SrH2CaO2BrCl (space group Cm)
functional: MACE-MPA-0 (machine-learned potential)
remark: without LO-TO splitting
top optical phonon: 3712 cm-1

CdK2Te2 (space group #72)
functional: DFT (PBEsol)
energy of formation: -0.8 eV/atom

K6H4IBr (space group C2/m)
functional: HSE06 hybrid DFT
remark: without LO-TO splitting
top optical phonon: 693 cm-1

Ba3P2O2S6 (space group #164)
functional: MACE-MPA-0+D3(BJ) (machine-learned potential)
volume: 24 Å³/atom